Calculated properties

[DFT (r2SCAN)] Ag4InAl2 in No. 156: reflectivity (450 nm) = 77 %, reflectivity (550 nm) = 76 %, reflectivity (633 nm) = 74 %, reflectivity (650 nm) = 74 %
[DFT (r2SCAN)] Ca3Rh2Zn9 in Immm: E_f = -0.37 eV/atom